First-principles data

- rearranged form of bare β-Si3N4(0001), recoil ejection of N from the surface, kick along the outward normal to the N atom, which has 3 N-Si bonds to the surface and lies 0.46 Å below the highest atom, 1.50 nm² cell at 0 K, one trajectory after a recoil of 11.79 eV: r2SCAN molecular dynamics rise of the N (at 67.49 fs) 3.54 Å